DFT results

ZrNbMoO6(AsO4) [P42, #77] was studied in TASK, where its computed difference between the minimum direct gap and the fundamental gap with the TASK functional equals 0.03 eV.
LiNbO3-type FeScO3 [R3c] was studied in r2SCAN+U, with HSE06's ε∞, where its largest squared coupling factor of the longitudinal thickness mode equals 3.7 %, its g_33,max equals 28.1 mV m/N, its highest thin-film figure of merit for energy harvesting (e31,f²/ε) equals 0.3 GPa and its highest piezoelectric coupling k² for thickness-shear vibration equals 1.4 %.
Within r2SCAN+U+rVV10, BaNiO2 [Cmcm, #63] is found to have a bulk modulus B of 90 GPa.
Within r2SCAN meta-GGA, MgAl7 [Fm-3m, #225] is found to have a formation energy of 0.0 eV per atom.
Within r2SCAN+U, quasi-harmonic to first order, MgRh2TiO6 [Pc, #7] is found to have a r2SCAN+U mean linear CTE at 300 K of 5.9 ppm/°C, a r²SCAN+U average coefficient of linear thermal expansion between 300 and 1000 K of 7.6 ppm/°C, an average Grüneisen parameter at 300 K (r2SCAN+U) of 1.23 and an isochoric thermal pressure coefficient γ_V at 300 K from r2SCAN with a Hubbard U correction of 3.71 MPa/K.
AgCuO2 [R-3m, #166] was studied in Meep, on r2SCAN+U with the gap of HSE06, where its extinction ratio of the wire-grid polariser at a wavelength of 365 nm equals 25.8 dB and its 365 nm transmittance as a wire-grid polarizer equals 65 %.
Cs5GeSbAs2 [Pnma] was studied in HSE06 hybrid DFT, where its computed energy band gap equals 1.2 eV.
InSe [R3m, #160] was studied in an independent-particle absorption spectrum (r2SCAN, shifted to HSE06's gap), where its computed absorption onset relative to the band gap equals 0.09 eV, its double refraction for 589 nm light equals 0.134 and its index of refraction at 589 nm equals 3.03.
SrCu2O4 [Fmmm] was studied in r2SCAN+U, where its computed E_g (direct) equals 1.38 eV.
Rb2ErCl5 [Pnma, #62] was studied in r2SCAN+rVV10, where its cell volume per atom equals 30 Å³/atom.
Within r2SCAN+rVV10, Sr4SnTe5 [C2/m, #12] is found to have a formation energy of -1.7 eV per atom.
LaY3Rh3PtSbTe3 [Amm2, #38] (temperature: 600, bands: hse06, carriers: holes, doping: 19) was studied in r2SCAN's bands fitted to HSE06's (with spin-orbit coupling), where its band gap used in the calculation (HSE06 with spin-orbit coupling) equals 0.76 eV.
A (211) slab of Ru3RhSi4 [Im-3m, #229] was studied in r2SCAN meta-GGA, where its surface energy γ equals 1.3 J m⁻².
Bi2CoCrO6 [R3, #146] was studied in r2SCAN+U, where its bulk modulus B equals 140 GPa.
Y2BeO4 [Pnma, #62] was studied in r2SCAN meta-GGA, where its low-frequency dielectric constant equals 13.
CsK8Br [R3m, #160] was studied in DFT (PBEsol), where its resistivity of a square wire of width 8 nm at 300 K equals 23.1 μΩ·cm.
Within r2SCAN+rVV10, ThPbSb [P4/nmm, #129] is found to have a bulk modulus B of 73 GPa.
MoNOF7 [P1, #1] was studied in BSE on r2SCAN, where its N K-edge linear dichroism equals 25.84 Mb and its E_CBM − E_peak for the first N K-edge XANES peak (BSE) equals 8.1 eV.
Within r2SCAN with the gap of HSE06, with independent particles, PbTiWO6 [P21/c, #14] is found to have an extinction coefficient k of the film at 532 nm of 0.00 and an optical constant n of the film at a wavelength of 532 nm of 2.58.
Within HSEsol, CsAuHfS3 [Cmcm] is found to have a computed E_g (direct) of 1.46 eV, a computed band gap including spin-orbit coupling of 1.45 eV, a ρ of 6.88 g/cm^3 and an energy relative to competing phases of 66 meV per atom.
Within r2SCAN+rVV10, La5Sn3O [I4/mcm, #140] is found to have a largest atomic magnetic moment of 0.07 μ_B, a net magnetization of 0.04 T and an unsigned degree of spin polarisation at E_F of 60 %.
Within r2SCAN+U, Cu2HfO3 [P63cm, #185] is found to have a net magnetic moment μ of 0.0 Bohr magnetons per atom.
Within r2SCAN meta-GGA, a (302) slab of CaNi2O4 [Pnma, #62] (remark: perhaps lowered by a distortion) is found to have a surface energy γ of 1.4 J m⁻².
La5Mo2O12 [C2, #5] was studied in r2SCAN+U, where its computed absorption onset relative to the band gap equals 0.11 eV, its double refraction for 589 nm light equals 0.189 and its index of refraction at 589 nm equals 2.29.
LiBa3GaP2H2S [Pmm2, #25] was studied in r2SCAN meta-GGA, where its net magnetic moment μ equals 0.0 Bohr magnetons per atom.
Within r2SCAN meta-GGA, MgZr2N3 [Immm, #71] is found to have a reflectance contrast between polarisations at 633 nm of 72 points, a mean imaginary relative permittivity ε″ due to interband transitions in the 800–2500 nm range of 0.7, a mean absorption cross section per unit volume of a small sphere in water at wavelengths from 700 to 1350 nm of 19.8 μm² per μm³ and a mean absorption cross section per unit volume of a small sphere in water at wavelengths from 400 to 700 nm of 16.6 μm² per μm³.
Sr3LaFe2Mo2O12 [P-4] was studied in r2SCAN meta-GGA, where its ρ equals 6.05 g/cm^3, its energy relative to competing phases equals 21 meV per atom, its cohesive energy equals 5.85 eV per atom and its density of states at the Fermi energy equals 0.15 per eV per atom.
Within HSE06 hybrid DFT, CaBiTe4 [P-3m1] is found to have a computed energy band gap of 1.0 eV.
BiIrTe [P213] was studied in r2SCAN+rVV10, where its net magnetic moment μ equals 0.0 Bohr magnetons per atom.
Within r2SCAN, from the optical spectrum, Sr2La3C10 [I4/mmm, #139] is found to have an ω_p,intra of 3.73 eV.
Within DFT (PBEsol), Na3LiBe2F8 [C2/c, #15] is found to have a high-frequency dielectric constant ε_∞ of 1.90, a lowest zone-center optical phonon frequency of 51 cm⁻¹ and a highest Γ-point phonon frequency including LO–TO splitting of 942 cm⁻¹.
Within r2SCAN+U, Co2Pt3O8 [P4332, #212] is found to have a formation energy of -0.8 eV per atom.